{"compound": "ordered GaSb0.8As0.2", "space_group": "No. 82", "method": "PET-OMat-S+D3(BJ) (machine-learned potential)", "G_Hill [GPa]": 31.04, "isotropic Young's modulus in the Voigt–Reuss–Hill (VRH) scheme [GPa]": 77.95, "c11 [GPa]": 87.85, "c12 [GPa]": 32.01, "c13 [GPa]": 39.45, "c33 [GPa]": 81.44}
{"compound": "ScInGeSiO7", "space_group": "P1", "method": "SevenNet-l3i5 (machine-learned potential)", "G_Hill [GPa]": 53.88, "isotropic Young's modulus in the Voigt–Reuss–Hill (VRH) scheme [GPa]": 143.1, "maximum phonon frequency at Γ (simulation cell) [cm⁻¹]": 1026, "mixing energy relative to In2GeSiO7 and Sc2GeSiO7 in the Cm structure [meV per atom]": 3.867, "Poisson's ratio (Voigt–Reuss–Hill average)": 0.328, "polycrystalline longitudinal sound velocity [km/s]": 6.883}
{"compound": "ordered Zn0.5Hg0.5Te", "space_group": "No. 115", "method": "PBEsol+D3(BJ)-ATM", "G_Hill [GPa]": 17.90, "isotropic Young's modulus in the Voigt–Reuss–Hill (VRH) scheme [GPa]": 48.06, "mixing energy relative to HgTe and ZnTe in the F-43m structure [meV per atom]": 11.47, "Poisson's ratio (Voigt–Reuss–Hill average)": 0.343, "polycrystalline longitudinal sound velocity [km/s]": 3.221, "polycrystalline shear wave velocity [km/s]": 1.576}
{"compound": "C1 N2 Nb2 W1", "space_group": "No. 38", "method": "SevenNet-l3i5 (machine-learned potential)", "G_Hill [GPa]": 118.0, "isotropic Young's modulus in the Voigt–Reuss–Hill (VRH) scheme [GPa]": 313.5}
{"compound": "tetragonal barium tungstate", "method": "PET-OMat-S (machine-learned potential)", "G_Hill [GPa]": 22.71, "isotropic Young's modulus in the Voigt–Reuss–Hill (VRH) scheme [GPa]": 59.76, "c11 [GPa]": 86.78, "c12 [GPa]": 48.72, "c13 [GPa]": 36.73, "c33 [GPa]": 73.35}
{"compound": "ordered MgCd0.5Zn0.5CuO3", "space_group": "No. 8", "method": "MACE-MPA-0 (machine-learned potential)", "G_Hill [GPa]": 26.15, "isotropic Young's modulus in the Voigt–Reuss–Hill (VRH) scheme [GPa]": 72.67, "maximum phonon frequency at Γ (simulation cell) [cm⁻¹]": 517.1, "mixing energy relative to Mg2CdZn3O6 and Mg2CdCu3O6 in the Cm structure [meV per atom]": 12.48, "Poisson's ratio (Voigt–Reuss–Hill average)": 0.390, "polycrystalline longitudinal sound velocity [km/s]": 5.459}
{"compound": "Hf2CN", "space_group": "P4/mmm", "method": "PET-MAD-S 1.6 (machine-learned potential)", "G_Hill [GPa]": 166.9, "isotropic Young's modulus in the Voigt–Reuss–Hill (VRH) scheme [GPa]": 401.0, "mixing energy relative to HfN and HfC in the Fm-3m structure [meV per atom]": -67.58, "Poisson's ratio (Voigt–Reuss–Hill average)": 0.201, "polycrystalline longitudinal sound velocity [km/s]": 5.817, "polycrystalline shear wave velocity [km/s]": 3.558}
{"compound": "ordered Al0.25Ga0.75N", "space_group": "No. 215", "method": "PET-OMat-S (machine-learned potential)", "G_Hill [GPa]": 110.4, "isotropic Young's modulus in the Voigt–Reuss–Hill (VRH) scheme [GPa]": 273.1, "mixing energy relative to GaN and AlN in the F-43m structure [meV per atom]": 1.804, "Poisson's ratio (Voigt–Reuss–Hill average)": 0.237, "hardness (Vickers, empirical estimate) [GPa]": 16.67, "polycrystalline longitudinal sound velocity [km/s]": 7.781}